Computed values

Ti$_{2}$GeN [P6$_{3}$/mmc], (10$\bar{1}$1) slab by r2SCAN => surface energy 1.71 J/m²
RbInTe$_{2}$ [I4/mcm], (100) slab by r2SCAN => surface energy 0.19 J/m²
Mg$_{4}$In$_{5}$Al [P4/m], (121) slab by r2SCAN => surface energy 0.49 J/m²
BaZnSbF [P4/nmm], (114) slab by r2SCAN => surface energy 0.52 J/m²
Y$_{2}$CTe [P6$_{3}$/mmc], (10$\bar{1}$1) slab by r2SCAN => surface energy 0.99 J/m²
Nb4ZnSi [P4/mcc], (001) surface by r2SCAN => surface energy 2.52 J/m²
double perovskite La$_{2}$MgSnO$_{6}$, (10$\bar{1}$) slab by r2SCAN => surface energy 1.38 J/m²
Sc$_{4}$FeAl$_{3}$ [P4/mmm], (001) slab by r2SCAN => surface energy 1.45 J/m²